First-principles data

Ge(111) covered by 1 ML Br (one per top Ge atom), etch step (*Ge)2GeBr2 + HCl(g) → (*Ge)GeBr2Cl + *GeH (HCl breaking the Ge-Ge back bond; once the site has reacted with 1 Br2), surface unit cell of 1.25 nm² by HSE06-D3(BJ)//r²SCAN+rVV10 (remark: r2SCAN+rVV10 missed its lab check on barriers; a barrierless path may exist; a higher saddle may lie on the way; an adsorbed atom starts beneath the surface; includes the strain of a crowded layer; other bonds change too; the path was followed in a higher electronic state; the saddle covers only a later part of the step; the saddle covers only part of the step) → reverse barrier 0.84 eV
amorphous InGaZnO_x (In/Ga/Zn molar ratio 1/3/6), O atom (bonded to 1 In and 3 Zn; 2.93 Å from the defect) at interstitial H (charge +1; as a hydroxyl; nearest metals Ga at 2.4 Å, Ga at 2.5 Å, Zn at 2.8 Å, In at 3.4 Å and Zn at 3.5 Å) by r2SCAN (remark: such values missed their lab check; a learned potential made the glass) → quadrupole coupling C_Q of ¹⁷O -1.83 MHz, field-gradient asymmetry η 0.81
bond scission in SiH₃CH₃* giving CH₃* and SiH₃* on the Si-terminated (110) facet of Mo₃Si bearing 8.9 Si adatoms per nm², 1.35 nm² surface supercell by harmonic transition-state theory on rev-vdW-DF2 (remark: this method missed its lab check on clean surfaces' barriers; the surface itself rearranges) → log10 of the forward rate constant in s⁻¹ (200 °C) -4.1, log10 of the forward rate constant in s⁻¹ (300 °C) -1.7, log10 of the forward rate constant in s⁻¹ (400 °C) 0.1, log10 of the backward rate constant in s⁻¹ (300 °C, per site at unit coverages) -8.8, log10 of the reaction probability per collision from the gas (300 °C) -13.2
GaN(10-10) with 1 ML of NH₂ on Ga and 1 ML of H on N (1 ML = one per top-layer atom of that element), Hf atom (in C6H18HfN3; bonded to 3 N, and to 2 N of the surface) of the adsorbed product of the step N-H* + Hf(NMe2)4 → N-Hf(NMe2)3* + HNMe2, θ = 1.01 nm⁻² by r²SCAN on r²SCAN+rVV10 geometries (remark: the product may have lower forms) → Bader charge of Hf (ground state) 2.39 e, Bader charge of Hf (with the core hole, counting its charge) 2.40 e, adsorbate's gain of Bader electrons with the core hole (which overstates the charge transfer) 0.32
CdTe (F-43m), interstitial Cu at the Cd core of the Frank partial of interstitial type, Burgers vector 1/3⟨111⟩, line along ⟨110⟩, fault plane (111), lowest core structure found, one defect per 18.5 Å of line by HSE06 on r²SCAN geometries (remark: the same calculation in r2SCAN missed its lab check in Si; one charge is missing in this method; includes the potential of a charged line, which depends on the cell) → binding energy to the dislocation (positive if they attract, Fermi level 0.93 eV above the valence band) 0.58 eV, binding energy to the dislocation (positive if they attract, Fermi level 1.49 eV above the valence band) 0.58 eV
amorphous InGaZnO_x (In/Ga/Zn molar ratio 1/4/1), O atom (bonded to 1 In and 2 Ga; 2.45 Å from the defect) at an O vacancy (charge +2; the missing O was bonded to 2 In and 1 Ga; nearest metals In at 2.3 Å, Ga at 2.7 Å, In at 2.8 Å, Ga at 3.1 Å and Ga at 3.3 Å) by r2SCAN (remark: not checked against measurements; a learned potential made the glass; without the cell's charged background, about 0.2 eV higher per unit of positive charge; with the core hole its sign may differ) → initial-state O 1s binding-energy shift (relative to its element's mean in the defect-free film) 0.56 eV, initial-state O 1s binding-energy shift (relative to the same atom without the defect) 0.59 eV
gaseous NbCl5(OMe2), name: pentachloro(dimethyl ether)niobium by G0W0@ωB97X-D3(BJ)//ωB97X-D3(BJ) (remark: not checked against measurements) → binding energy of occupied level 13 (counted from the highest, with levels of like energy grouped) 15.3 eV, binding energy of occupied level 14 (counted from the highest, with levels of like energy grouped) 17.5 eV, binding energy of occupied level 15 (counted from the highest, with levels of like energy grouped) 17.5 eV, binding energy of occupied level 16 (counted from the highest, with levels of like energy grouped) 17.9 eV, binding energy of occupied level 17 (counted from the highest, with levels of like energy grouped) 22.6 eV, binding energy of occupied level 18 (counted from the highest, with levels of like energy grouped) 24.4 eV
rock salt GaN with Li on 8.33% of the cation sites and P on 8.33% of the cation sites, stress-free, one quasi-random Ga40Li4P4N48 cell by HSE06 on r²SCAN+rVV10 geometries (remark: the same calculation in r2SCAN+rVV10 missed its lab check) → energy relative to the wurtzite phase 702.4 meV per formula unit
α-cristobalite SiO2(101) with 4.9 single silanols per nm², reaction O-H* + In(acac)3 → O-In(acac)2* + Hacac (first ligand exchange), 1.63 nm² cell by RPBE//r²SCAN+rVV10 (remark: r2SCAN+rVV10 missed its lab check on barriers; a higher saddle may lie on the way) → activation barrier (from the adsorbed state) 1.34 eV, transition-state energy (relative to the separated reactants) 1.35 eV, reverse barrier (from the adsorbed products) 0.45 eV, overall barrier (largest rise from any state to a later one, desorption included) 1.35 eV
inward migration of atomic boron at the (111) surface of molybdenum, B at 1.9 at./nm², from its strongest binding site on the surface to its strongest within 2.15 Å below it by rev-vdW-DF2 (remark: not checked against measurements; a whole plane shifted sideways, so it may depend on the slab's size) → overall barrier (without zero-point energy) 2.33 eV, zero-point correction to the barrier 0.04 eV, rate prefactor (300 °C) 8.7e+11 s⁻¹
scission of the Si-N bond of SiF₃-NHSiH₃ (a Si3N4 model cluster) by HF₂⁻ in aqueous solution, associative pathway, 6 additional explicit waters, etchant concentration 1 mol/L by ωB97M-V/SMD//B3LYP-D4 (remark: this method missed its lab check; rough, as its top isn't a saddle; ωB97M-V's Si-N barriers are far below those from measured etch rates) → gas-phase electronic part of the Gibbs energy barrier at 25 °C -7.4 kJ/mol, continuum solvation part of the Gibbs energy barrier at 25 °C -3.0 kJ/mol, zero-point part of the Gibbs energy barrier at 25 °C 0.9 kJ/mol, thermal enthalpy part of the Gibbs energy barrier at 25 °C 7.2 kJ/mol, entropic (-TΔS) part of the Gibbs energy barrier at 25 °C 35.7 kJ/mol
Al₄AsSb₃ (P-43m, No. 215), Li at an interstitial site, alloy with ordered site occupancies by HSE06 (remark: a lower state may be missing; this method missed its lab check) → highest stable charge 1 e, lowest stable charge 0.00 e